Simulation summary

formula	space group	system	method	remark	result
Cs2NaZnF6	Fm-3m	under an applied pressure of 16 GPa	HSEsol	doubtful: the average over energy may be far from the value at the Fermi level itself, and can even change the other way	density of states within about 0.2 eV of the Fermi energy 0.882 states/eV per atom
Ta2ZnGa3	R-3m	-	DFT-PBEsol	-	density of states within about 0.2 eV of the Fermi energy 0.232 states/eV per atom; shear modulus (VRH average) 90.66 GPa; VRH Young's modulus 230.4 GPa; stiffness matrix element C11 276.1 GPa; stiffness matrix element C12 109.9 GPa; stiffness matrix element C13 105.8 GPa
Cd4SnS4Te	R3m	-	DFT-PBEsol	-	density of states within about 0.2 eV of the Fermi energy 0.142 states/eV per atom; shear modulus (VRH average) 29.15 GPa; VRH Young's modulus 77.10 GPa; stiffness matrix element C11 109.8 GPa; stiffness matrix element C12 54.00 GPa; stiffness matrix element C13 54.11 GPa
A15 V3Ir	-	sheared by +2.25% between the [001] and [110] axes	HISS	-	density of states within about 0.2 eV of the Fermi energy 0.273 states/eV per atom; E_strain 2.583 meV atom⁻¹; τ_shear 2.776 GPa
Mn2B2Si	Cmmm	(001)-plane biaxial strain: -2.4%, cell clamped out of plane	SCAN+rVV10	-	density of states within about 0.2 eV of the Fermi energy 0.284 states/eV per atom; E_strain 26.36 meV atom⁻¹; mean in-plane stress σ_∥ (positive = tensile) -20.70 GPa
Ti3WCu2	P4/mmm	-	DFT-HSE06	-	density of states within about 0.2 eV of the Fermi energy 0.850 states/eV per atom
Cu2P	Fm-3m	-	OFR2	-	density of states within about 0.2 eV of the Fermi energy 0.395 states/eV per atom; Fermi-surface average of v_F 7.690 10⁵ m/s
SrIrNiZn	R3m	-	DFT-HSE06	-	density of states within about 0.2 eV of the Fermi energy 0.391 states/eV per atom; Fermi-surface average of v_F 5.592 10⁵ m/s